Within LDA, Ti3MoSi2 (Fmm2) (+2% uniaxial strain along [010]) is found to have a DOS near EF (about ±0.2 eV) of 0.758 states/eV per atom, a strain energy of 5.278 meV atom⁻¹ and a uniaxial stress (+ tensile, − compressive) of 5.674 GPa.

Mg2NiCu (P4/mmm) was studied in HSEsol, where its DOS near EF (about ±0.2 eV) equals 0.353 states/eV per atom and its avg. Fermi velocity vF equals 8.158 10⁵ m/s.

Within r²SCAN, PtPdRh8 (P4/m) is found to have a DOS near EF (about ±0.2 eV) of 1.465 states/eV per atom.

PbGe4Si (P3m1) was studied in r²SCAN, where its DOS near EF (about ±0.2 eV) equals 0.091 states/eV per atom.

BiY4P2Se (P2/m) was studied in AM05, where its DOS near EF (about ±0.2 eV) equals 0.283 states/eV per atom.

Within AM05, CdZr2N (Cmcm) is found to have a DOS near EF (about ±0.2 eV) of 0.532 states/eV per atom.

Zr3PdAl3Si2 (P-62m) was studied in vdW-DF3-opt1, where its DOS near EF (about ±0.2 eV) equals 0.690 states/eV per atom.

La2MgSr (Fm-3m) was studied in WC, where its DOS near EF (about ±0.2 eV) equals 1.061 states/eV per atom and its avg. Fermi velocity vF equals 3.260 10⁵ m/s.

WMoRu4Ir2 (Amm2) was studied in r²SCAN, where its DOS near EF (about ±0.2 eV) equals 0.597 states/eV per atom.

CuNi4Ta (F-43m) was studied in TM, where its DOS near EF (about ±0.2 eV) equals 0.683 states/eV per atom.

Within r2SCAN+rVV10, Mo2GeN (P6_3/mmc) is found to have a DOS near EF (about ±0.2 eV) of 1.059 states/eV per atom.

Co2YP2 (I4/mmm) (-2.4% biaxial (100) strain at constant perpendicular cell length) was studied in AM05, where its DOS near EF (about ±0.2 eV) equals 0.545 states/eV per atom, its DOS spin polarization near EF equals -13.48 % and its maximum atom-resolved spin moment equals 0.547 Bohr magnetons.